DFT results

Q: What does r2SCAN give for TaW$_{7}$(100) surface (Im$\bar{3}$m, #229) (terminated by 4 W, with TaW$_{3}$ beneath and, on the other side, TaW$_{3}$-terminated, with 4 W beneath)?
A: The mean surface energy is 4.37 J/m² and the mean tensile surface stress averaged over directions is 3.3 N/m.